Calculated properties

Q: What does r²SCAN give for TaV2Si6 (C222) (-1.5% biaxial strain in the (001) plane)?
A: The cell length a is 4.585 angstrom, the lattice constant b is 7.867 angstrom, the c-axis length is 6.437 angstrom, the density is 6.456 g cm⁻³, the ⟨d_NN⟩ is 2.486 angstrom and the smallest first-neighbour distance of tantalum is 2.581 angstrom.

Q: What does rMGGAC give for Pb6S2SeTe3 (C2/m, no. 12) (remark: doubtful)?
A: The electron effective mass is 0.18 m₀.

Q: What does LDA give for SnGe2SeTe2 (Immm, no. 71) (remark: doubtful: it includes the strain energy of another functional's geometry)?
A: The formation energy from the elements is -0.17 eV per atom.

Q: What does WC give for ordered AlP0.25As0.75 (Amm2, no. 38)?
A: The formation energy from the elements is -0.49 eV per atom.

Q: What does PBEsol give for HfPd4Zn (F-43m, no. 216) (remark: without LO-TO splitting)?
A: The highest-frequency Γ mode without LO–TO splitting is 355 cm-1.

Q: What does PBEsol give for WPO4F (C2/c, no. 15) (+1% biaxial strain in the (001) plane)?
A: The calculated band gap is 0.00 eV.

Task: estimate the AM05 result for Hf2Mn (I4/mmm, no. 139).
Answer: formation energy from the elements -0.06 eV per atom

Task: estimate the LDA result for K2Au2ZrTe4 (C222, no. 21).
Answer: calculated direct gap E_g,dir 0.765 eV

Task: estimate the SCAN result for ordered RbCuS0.5Te0.5 (Amm2, no. 38).
Answer: volume per atom 33.9 Å³/atom

Task: estimate the r2SCAN+SOC result for Ag2AuSb4 (C2/m, no. 12) (+0.5% biaxial strain in the (001) plane).
Answer: density of states within about 0.2 eV of the Fermi energy 0.481 states/eV per atom

Q: What does RPA@r2SCAN give for KZrS2 (R-3m, no. 166)?
A: The formation energy from the elements is -1.78 eV per atom.

Task: estimate the LDA result for PdPtCu2O4 (P2/m, no. 10).
Answer: density of states within about 0.2 eV of the Fermi energy 0.745 states/eV per atom

Task: estimate the PBEsol+DMFT result for VIrCoNi (Pmmm, no. 47).
Answer: long-time d-shell moment in the paramagnet (maximum over sites) 0.457 μ_B, largest instantaneous d-shell magnetic moment 1.829 μ_B and QP mass enhancement 1.621

Q: What does MACE-MPA-0 (machine-learned potential) give for InN (F-43m, no. 216) (+2.25% shear strain between [110] and [001])?
A: The strain energy is 1.751 meV/atom and the shear component of the stress tensor is 1.540 GPa.

Task: estimate the MS-PBEl result for Li6MoO6 (R-3, no. 148).
Answer: electron effective mass 2.33 m₀

Q: What does r²SCAN give for NaFeAlH6 (P312) (-1.5% biaxial strain in the (0001) plane)?
A: The strain energy is 2.486 meV/atom and the average in-plane normal stress (+ tensile, − compressive) is -2.910 GPa.